Calculated properties

According to r²SCAN, an O atom (bonded to 2 In and 1 Ga; 3.61 Å from the defect) at interstitial H (charge -1; as a hydroxyl; nearest metals Ga at 2.2 Å, Zn at 2.4 Å, In at 2.7 Å, Ga at 2.8 Å and Zn at 2.9 Å) in low-density amorphous InGaZnO4 (5.53 g/cm³) (remark: such values missed their lab check; a learned potential made the glass; metals trap two of the electrons, and in HSE06 such forms are almost never as stable as charge +1; includes a lasting rearrangement of the glass) has a quadrupole coupling C_Q of ¹⁷O of 5.98 MHz and a field-gradient asymmetry η of 0.59. At the HSE06 on r2SCAN geometries level, an O atom (bonded to 2 In and 2 Zn; 3.29 Å from the defect) at interstitial H (charge -1; as a hydroxyl; nearest metals Zn at 2.4 Å, Zn at 2.5 Å, Zn at 2.6 Å, Zn at 2.6 Å and Zn at 2.7 Å) in a-In-Zn-O (cation ratio In:Zn = 1:3) (remark: such values missed their lab check; a learned potential made the glass; it may ionize in a larger cell; metals trap two of the electrons, and in HSE06 such forms are almost never as stable as charge +1) shows a quadrupole coupling C_Q of ¹⁷O of -2.58 MHz.